Q: What does HSE06+SOC give for conduction electrons in BaY<sub>2</sub>ZnO<sub>5</sub> in Pnma?
A: The Seebeck coefficient at 600 K (doping 1e+18 per cm³) is -631 μV/K, the Seebeck coefficient at 600 K (doping 1e+19 per cm³) is -434 μV/K, the Seebeck coefficient at 600 K (doping 1e+20 per cm³) is -243 μV/K and the Seebeck coefficient at 600 K (doping 1e+21 per cm³) is -75 μV/K.

Q: What does r²SCAN+SOC give for p-type conduction in AlSiO<sub>3</sub> in P-31m?
A: The Seebeck coefficient at 600 K (doping 1e+18 per cm³) is 632 μV/K, the Seebeck coefficient at 600 K (doping 1e+19 per cm³) is 435 μV/K, the Seebeck coefficient at 600 K (doping 1e+20 per cm³) is 246 μV/K and the Seebeck coefficient at 600 K (doping 1e+21 per cm³) is 115 μV/K.

Task: estimate the HSE06+SOC result for electrons in Ba2HfSe4 in I4/mmm.
Answer: Seebeck coefficient at 600 K (doping 1e+18 per cm³) -489 μV/K, Seebeck coefficient at 600 K (doping 1e+19 per cm³) -291 μV/K and Seebeck coefficient at 600 K (doping 1e+20 per cm³) -101 μV/K

Q: What does HSE06+SOC give for conduction electrons in ordered MgTe<sub>0.5</sub>Se<sub>0.5</sub> in Cm?
A: The Seebeck coefficient at 600 K (doping 1e+18 per cm³) is -380 μV/K, the Seebeck coefficient at 600 K (doping 1e+19 per cm³) is -193 μV/K and the Seebeck coefficient at 600 K (doping 1e+20 per cm³) is -74 μV/K.